Pd4Ag2MgZn (space group P4/mmm) was studied in HSE06, where its density of states within about 0.2 eV of the Fermi energy equals 0.212 states/eV per atom. Au1 Cu1 Lu2 (space group Pmc21) was studied in PBEsol, where its density of states within about 0.2 eV of the Fermi energy equals 0.742 states/eV per atom. Within PBEsol+D3(BJ), Ag6 Ga1 Hg1 (space group P4/mmm) is found to have a density of states within about 0.2 eV of the Fermi energy of 0.308 states/eV per atom. Within optB88-vdW, B1 Nb1 Se1 (space group R-3m) is found to have a density of states within about 0.2 eV of the Fermi energy of 0.248 states/eV per atom.